First-principles data

We ran r2SCAN on substitutional C on the O site adjacent to substitutional N on the O site in ordered Hf0.5Zr0.5O2 in Pc (polar orthorhombic structure, (001) planes alternately occupied by hafnium and zirconium, +3 charge state, first oxygen site having 2 Hf neighbors at 2.04–2.13 Å and 1 Zr at 2.17 Å, the second having 2 Hf at 2.13–2.25 Å and 2 Zr at 2.13–2.26 Å) (remark: such values missed their lab check) and found that its initial-state O 1s binding-energy shift from the perfect crystal (one atom 1.8 Å from the defect's centre) is 2.88 eV, its initial-state O 1s binding-energy shift from the perfect crystal (one atom 2.7 Å from the defect's centre, the lower in value of 2 sorts there) is 0.33 eV, its initial-state O 1s binding-energy shift from the perfect crystal (one atom 2.7 Å from the defect's centre, the higher in value of 2 sorts there) is 0.41 eV, its initial-state O 1s binding-energy shift from the perfect crystal (one atom 3.0 Å from the defect's centre) is 0.50 eV, its initial-state O 1s binding-energy shift from the perfect crystal (one atom 3.1 Å from the defect's centre) is 0.70 eV and its initial-state O 1s binding-energy shift from the perfect crystal (one atom 3.3 Å from the defect's centre, the lower in value of 2 sorts there) is 0.62 eV.
We ran r2SCAN on F on O's site next to Ge on Al's site in alpha-Al2O3 in R-3c (charge 0) (remark: such values missed their lab check) and found that its initial-state O 1s binding-energy shift from the perfect crystal (one atom 3.0 Å from the defect's centre) is 0.13 eV, its initial-state O 1s binding-energy shift from the perfect crystal (one atom 3.1 Å from the defect's centre) is 0.24 eV, its initial-state O 1s binding-energy shift from the perfect crystal (one atom 3.2 Å from the defect's centre) is -0.14 eV, its initial-state O 1s binding-energy shift from the perfect crystal (one atom 3.3 Å from the defect's centre) is 0.02 eV, its initial-state O 1s binding-energy shift from the perfect crystal (one atom 3.4 Å from the defect's centre) is 0.03 eV and its initial-state O 1s binding-energy shift from the perfect crystal (one atom 4.2 Å from the defect's centre) is 0.25 eV.
When substitutional As on the O site in m-zirconia (q = -1, 3-fold coordinated O site, host O–Zr bond lengths 2.05–2.16 Å) is calculated with r2SCAN (remark: such values missed their lab check), the initial-state O 1s binding-energy shift from the perfect crystal (one atom 3.1 Å from the defect's centre) is -0.14 eV, the initial-state O 1s binding-energy shift from the perfect crystal (one atom 3.2 Å from the defect's centre, the lower in value of 2 sorts there) is -0.11 eV, the initial-state O 1s binding-energy shift from the perfect crystal (one atom 3.2 Å from the defect's centre, the higher in value of 2 sorts there) is -0.04 eV and the initial-state O 1s binding-energy shift from the perfect crystal (one atom 4.8 Å from the defect's centre) is -0.29 eV.
When substitutional Mg on the Ti site in anatase titanium dioxide (in the q = 0 charge state) is calculated with r2SCAN (remark: such values missed their lab check; metastable, as the same atoms form a lower defect), the initial-state O 1s binding-energy shift from the perfect crystal (one atom 1.9 Å from the defect's centre) is -0.44 eV, the initial-state O 1s binding-energy shift from the perfect crystal (mean over 2 atoms 2.0 Å from the defect's centre, the lower in value of 2 sorts there) is -0.39 eV, the initial-state O 1s binding-energy shift from the perfect crystal (one atom 2.0 Å from the defect's centre, the higher in value of 2 sorts there) is -0.21 eV, the initial-state O 1s binding-energy shift from the perfect crystal (one atom 2.1 Å from the defect's centre) is -0.43 eV, the initial-state O 1s binding-energy shift from the perfect crystal (one atom 2.5 Å from the defect's centre) is 2.16 eV and the initial-state O 1s binding-energy shift from the perfect crystal (mean over 2 atoms 3.8 Å from the defect's centre) is 0.00 eV.
When substitutional P on the O site in bixbyite indium oxide in Ia-3 (in the q = +1 charge state) is calculated with r2SCAN (remark: such values missed their lab check), the initial-state O 1s binding-energy shift from the perfect crystal (one atom 1.7 Å from the defect's centre) is 1.40 eV, the initial-state O 1s binding-energy shift from the perfect crystal (mean over 2 atoms 3.0 Å from the defect's centre) is 0.12 eV, the initial-state O 1s binding-energy shift from the perfect crystal (one atom 3.1 Å from the defect's centre) is 0.11 eV, the initial-state O 1s binding-energy shift from the perfect crystal (one atom 3.4 Å from the defect's centre, the lower in value of 2 sorts there) is 0.57 eV, the initial-state O 1s binding-energy shift from the perfect crystal (one atom 3.4 Å from the defect's centre, the higher in value of 2 sorts there) is 0.68 eV and the initial-state O 1s binding-energy shift from the perfect crystal (mean over 2 atoms 3.5 Å from the defect's centre) is 0.36 eV.
When Y on Hf's site in monoclinic HfO2 in P21/c (charge -1) is calculated with r2SCAN (remark: such values missed their lab check), the initial-state O 1s binding-energy shift from the perfect crystal (one atom 2.2 Å from the defect's centre, the 3rd highest in value of 3 sorts there) is -0.62 eV, the initial-state O 1s binding-energy shift from the perfect crystal (one atom 2.2 Å from the defect's centre, the 2nd highest in value of 3 sorts there) is -0.52 eV, the initial-state O 1s binding-energy shift from the perfect crystal (one atom 2.2 Å from the defect's centre, the highest in value of 3 sorts there) is -0.43 eV, the initial-state O 1s binding-energy shift from the perfect crystal (mean over 3 atoms 2.3 Å from the defect's centre, the lower in value of 2 sorts there) is -0.46 eV, the initial-state O 1s binding-energy shift from the perfect crystal (one atom 2.3 Å from the defect's centre, the higher in value of 2 sorts there) is -0.34 eV and the initial-state O 1s binding-energy shift from the perfect crystal (one atom 3.6 Å from the defect's centre) is -0.21 eV.
When substitutional F on the O site in cubic yttrium oxide (in the q = -1 charge state) is calculated with r2SCAN (remark: such values missed their lab check), the initial-state O 1s binding-energy shift from the perfect crystal (one atom 4.0 Å from the defect's centre) is -0.32 eV and the initial-state O 1s binding-energy shift from the perfect crystal (one atom 4.1 Å from the defect's centre) is -0.21 eV.
When vanadium (V, which isn't a vacancy) on Si's site in alpha-quartz SiO2 in P3221 (charge +1) is calculated with r2SCAN (remark: such values missed their lab check), the initial-state O 1s binding-energy shift from the perfect crystal (mean over 4 atoms 1.7 Å from the defect's centre) is 2.25 eV, the initial-state O 1s binding-energy shift from the perfect crystal (mean over 2 atoms 3.5 Å from the defect's centre) is 0.97 eV, the initial-state O 1s binding-energy shift from the perfect crystal (mean over 2 atoms 3.6 Å from the defect's centre, the lower in value of 2 sorts there) is 0.74 eV, the initial-state O 1s binding-energy shift from the perfect crystal (mean over 2 atoms 3.6 Å from the defect's centre, the higher in value of 2 sorts there) is 0.92 eV and the initial-state O 1s binding-energy shift from the perfect crystal (one atom 4.0 Å from the defect's centre) is 0.92 eV.
We ran r2SCAN on substitutional N on the O site adjacent to the O vacancy in cubic scandium oxide in Ia-3 (in the q = -1 charge state) (remark: such values missed their lab check) and found that its initial-state O 1s binding-energy shift from the perfect crystal (one atom 2.7 Å from the defect's centre) is -0.31 eV, its initial-state O 1s binding-energy shift from the perfect crystal (one atom 2.8 Å from the defect's centre) is -0.24 eV, its initial-state O 1s binding-energy shift from the perfect crystal (one atom 2.9 Å from the defect's centre) is -0.33 eV, its initial-state O 1s binding-energy shift from the perfect crystal (one atom 3.0 Å from the defect's centre) is -0.31 eV, its initial-state O 1s binding-energy shift from the perfect crystal (one atom 3.1 Å from the defect's centre) is -0.23 eV and its initial-state O 1s binding-energy shift from the perfect crystal (one atom 3.3 Å from the defect's centre) is -0.23 eV.
When S on O's site next to a vacancy of O in β-Ga2O3 in C2/m (charge 0, on the O site with 3 Ga at 1.84 to 1.94 Å) is calculated with r2SCAN (remark: such values missed their lab check), the initial-state O 1s binding-energy shift from the perfect crystal (one atom 2.6 Å from the defect's centre) is -0.22 eV, the initial-state O 1s binding-energy shift from the perfect crystal (one atom 3.1 Å from the defect's centre) is -0.18 eV, the initial-state O 1s binding-energy shift from the perfect crystal (one atom 3.2 Å from the defect's centre) is 0.30 eV, the initial-state O 1s binding-energy shift from the perfect crystal (one atom 3.3 Å from the defect's centre) is -0.22 eV, the initial-state O 1s binding-energy shift from the perfect crystal (one atom 3.7 Å from the defect's centre) is 0.15 eV and the initial-state O 1s binding-energy shift from the perfect crystal (mean over 2 atoms 3.8 Å from the defect's centre, the lower in value of 2 sorts there) is -0.17 eV.
We ran r2SCAN on substitutional N on the O site adjacent to substitutional Si on the Zn site in zinc oxide (ZnO) (in the q = +1 charge state) (remark: such values missed their lab check) and found that its initial-state O 1s binding-energy shift from the perfect crystal (one atom 2.1 Å from the defect's centre) is 1.22 eV, its initial-state O 1s binding-energy shift from the perfect crystal (mean over 2 atoms 2.2 Å from the defect's centre) is 1.23 eV, its initial-state O 1s binding-energy shift from the perfect crystal (one atom 3.1 Å from the defect's centre) is 0.31 eV and its initial-state O 1s binding-energy shift from the perfect crystal (mean over 2 atoms 3.4 Å from the defect's centre) is 0.28 eV.
We ran r2SCAN on the O vacancy in rutile tin dioxide (in the q = +2 charge state) (remark: such values missed their lab check) and found that its initial-state O 1s binding-energy shift from the perfect crystal (one atom 3.5 Å from the defect's centre, the higher in value of 2 sorts there) is 0.58 eV.
We ran r2SCAN on the N vacancy in sinoite (disilicon dinitride oxide) (in the q = +1 charge state) (remark: such values missed their lab check) and found that its initial-state O 1s binding-energy shift from the perfect crystal (one atom 3.5 Å from the defect's centre) is 0.60 eV.
When a F interstitial adjacent to a H interstitial in IGZO (InGaZnO4) in P2/m (host with row-type Ga–Zn order, defect in charge state q = 0) is calculated with r2SCAN (remark: such values missed their lab check), the initial-state O 1s binding-energy shift from the perfect crystal (one atom 1.4 Å from the defect's centre) is 0.54 eV, the initial-state O 1s binding-energy shift from the perfect crystal (one atom 2.2 Å from the defect's centre) is 0.22 eV, the initial-state O 1s binding-energy shift from the perfect crystal (one atom 2.5 Å from the defect's centre) is 0.01 eV, the initial-state O 1s binding-energy shift from the perfect crystal (one atom 2.9 Å from the defect's centre) is 0.16 eV, the initial-state O 1s binding-energy shift from the perfect crystal (one atom 3.0 Å from the defect's centre, the 3rd highest in value of 3 sorts there) is -0.60 eV and the initial-state O 1s binding-energy shift from the perfect crystal (one atom 3.0 Å from the defect's centre, the 2nd highest in value of 3 sorts there) is -0.39 eV.
We ran r2SCAN on substitutional N on the O site in magnesium oxide (MgO) (in the q = -1 charge state) (remark: such values missed their lab check) and found that its initial-state O 1s binding-energy shift from the perfect crystal (mean over 10 atoms 3.0 Å from the defect's centre) is -0.52 eV.